Within RPBE-D3//r2SCAN+rVV10, WF₆ adsorbate on NH₂/NH-terminated β-Si₃N₄(10-10) (4.5 NH₂ nm⁻², 4.5 NH nm⁻²) (molecularly adsorbed at 0.76 per nm²) (remark: not checked against measurements; a bond of the surface opens) is found to have an adsorption energy (negative if bound) of -0.82 eV.